[r2SCAN+rVV10] fluorine-functionalized amorphous HfO2 at a coverage of 6.7 F/nm², reaction Ru(tmm)(CO)3 → Ru(tmm)(CO)2* + CO (Ru(tmm)(CO)3 = tricarbonyl(trimethylenemethane)ruthenium) at a full inhibitor layer of butanethiol (bound by BuSH + F* → C4H9S* + HF; 4.2 per nm²), 1.19 nm² periodic slab model (remark: a surface atom is drawn up, over an unknown barrier; an unconfirmed saddle; one patch of a glass that a learned potential made; the slab has a lower form): reacting Ru-F distance at the transition state = 2.91 Å, reacting Ru-C distance at the transition state = 3.06 Å